| Crystal | Symmetry | Case | Theory | Remark | Result |
|---|---|---|---|---|---|
| Y₂SbTe | P4/mmm, #123 | (110) slab, 18.3 Å thick layer | DFT (LDA) | doubtful: it includes the strain energy of another functional's geometry | surface energy 0.63 J/m2 |
| FeCoPdNi | P4mm | (110) surface, 5.4 Å film | DFT-PBEsol | - | mean distance to the nearest neighbour 2.444 Å; distance between the film's outermost nuclei 3.882 Å; shortest distance between two atoms 2.369 Å |
| ordered Mg₀.₂Zn₀.₈Pt | P4/mmm, #123 | (101) slab, 8.5 Å thick layer | WC | - | density of states within about 0.2 eV of the Fermi level 0.296 states/eV per atom |
| GaTi₂N MAX phase | - | Ru-on-Ga substitution, on 1 of 8 sublattice sites | DFT-r2SCAN | - | density of states within about 0.4 eV of the Fermi level 0.418 states/eV per atom |
| TaHf₂Ge₂ | P4/mbm, #127 | neutral Ge vacancy, 30-site supercell | DFT-r2SCAN | - | density of states within about 0.4 eV of the Fermi level 0.508 states/eV per atom |
| Al₄Ga₄PAs₇ | R3, #146 | - | BLYP | - | calculated gap between filled and empty levels 0.000 eV |
| MgPdGa | I4mm | (100) surface, 8.1 Å film | DFT-HSE06 | - | work function 3.80 eV |
| AcCN₂F | P2₁/m, #11 | (010) slab, 12.3 Å thick layer | DFT-r2SCAN | - | ionization potential 4.70 eV |